trigonal Mg3O4Zn (space group #156), +0.75% biaxial strain in the (0001) plane | PET-OMat-S (machine-learned potential) | strain-induced change in total energy 0.968 meV per atom | mean in-plane stress σ∥ (positive = tensile) 1.659 GPa